Calculated properties

triclinic IrO9P3 (P-1)
functional: BSE on r2SCAN
linear dichroism of the P K edge: 0.87 Mb
depth of the P K edge's first peak under the conduction band by the Bethe-Salpeter equation: -0.1 eV

Pd5AgTe (P4/mmm)
functional: Boltzmann equation in the hybrid HSE06
share of the lattice thermal conductivity that is tunnelling between modes at 300 K by the Boltzmann equation in HSE06: 8.82 %
mean width of the phonons, as a share of their frequency, in HSE06 at 300 K: 3.0 %

hexagonal B4TiV (P6/mmm)
functional: DFT (r2SCAN)
phonon-limited resistivity at 300 K along the best direction: 7.58 μΩ cm

ZrTaO4 (P21/c)
functional: hybrid DFT (HSE06)
net magnetic moment: 0.00 μB per atom

orthorhombic CuPS (Pnma)
functional: hybrid DFT (HSE06)
volume: 17.6 Å³ per atom

NiCu7 (Fm-3m)
functional: DFT (r2SCAN)
redness a* less yellowness b*: -7.5

rhombohedral Cu3STaTe3 (R3m)
functional: r2SCAN, of the electrons alone, at long wavelengths
birefringence: 0.137
refractive index: 2.859

InV2O5 (C2/c)
functional: DFT (r2SCAN)
largest atomic moment: 1.13 μB
magnetisation: 0.39 T
lead of parallel spins over the best other order: 15 meV per magnetic atom